At the r2SCAN level, Te substituting for Sb in Cu3SbSe4 (space group I-42m) (1 in 4) shows an electronic density of states near the Fermi level (within about 0.4 eV) of 0.368 states/eV per atom.

At the SOGGA level, triclinic Ge1 P2 Se3 Y6 (space group P$\bar{1}$, No. 2) shows an electronic density of states near the Fermi level (within about 0.4 eV) of 0.290 states/eV per atom.

According to r2SCAN, a neutral vacancy on the Pd sublattice (next to 1 Au and 11 Pd) in orthorhombic Au1 Pd4 (space group Immm, No. 71) (35-atom cell) has an electronic density of states near the Fermi level (within about 0.4 eV) of 1.432 states/eV per atom.

According to vdW-DF-C09, a neutral interstitial H atom in tetragonal Au14 In1 Zn1 (space group P4/mmm, No. 123) (32-atom cell) has an electronic density of states near the Fermi level (within about 0.4 eV) of 0.296 states/eV per atom.

According to r2SCAN+SOC, a neutral interstitial Xe atom in orthorhombic Ga2 Hf5 Ir1 (space group Fmmm, No. 69) (32-atom cell) has an electronic density of states near the Fermi level (within about 0.4 eV) of 0.794 states/eV per atom.

At the r2SCAN+SOC level, TaGe2 (space group P6222) shows an electronic density of states near the Fermi level (within about 0.4 eV) of 0.303 states/eV per atom.

At the r2SCAN level, In incorporated on the Sb sublattice in tetragonal Ca1 P2 Pt7 Sb2 (space group I4/mmm, No. 139) (1 in 4) shows an electronic density of states near the Fermi level (within about 0.4 eV) of 0.335 states/eV per atom.

At the N12 level, a neutral vacancy on the Ta sublattice (site 3 of 7) in orthorhombic Ta13 W3 (space group Amm2, No. 38) (32-atom cell) shows an electronic density of states near the Fermi level (within about 0.4 eV) of 1.107 states/eV per atom.